Computed values

HSE06 predicts that TiMo$_3$S$_5$Se$_3$ [P3m1] (remark: doubtful: it includes the strain energy of another functional's geometry) has an enthalpy of formation of -0.70 eV/atom.
rev-vdW-DF2 gives Sr3AsBi [Pmmn] an enthalpy of formation of -1.05 eV/atom.